Calculated properties

When the (11-20) facet of BaSrPd2P2 (P-3m1) (film 8.3 angstroms in thickness) is calculated with HISS (remark: doubtful), the calculated Eg is 0.25 eV.
When the (001) surface of Sc2SiSe (Cmcm) (7.4 Å film) is calculated with HSE06 (remark: doubtful: it includes the strain energy of another functional's geometry), the surface energy γ is 1.27 J m-2.
We ran r²SCAN on ZrTiGe2O8 (I-4) and found that its shear modulus (VRH average) is 81.06 GPa, its E_VRH is 216.8 GPa, its mixing enthalpy with respect to I41/a ZrGeO4 and I41/a TiGeO4 is 18.07 meV per atom, its Voigt-Reuss-Hill Poisson ratio ν_VRH is 0.337, its isotropic aggregate VP is 7.590 km s⁻¹ and its polycrystalline transverse sound velocity is 3.764 km s⁻¹.
We ran PBEsol on Nb3ZnMg2 (P4/mmm) and found that its calculated Eg is 0.00 eV.